trigonal BaSbAsO$_{6}$ in P312, #149 was studied in HSE06, where its clamped-ion dielectric permittivity ε(∞) equals 3.17, its index of refraction (n) equals 1.78, its birefringence magnitude equals 0.124, its sub-bandgap reflectance equals 0.079 and its electronic polarisability equals 13.3 Å³ per formula unit.